Simulation summary

## AlGa₃As₃Sb (space group #8), [010]–[100] shear strain: +5.4%
MACE-MPA-0 (machine-learned potential) results
E_strain: 4.888 meV/atom
τ: 1.179 GPa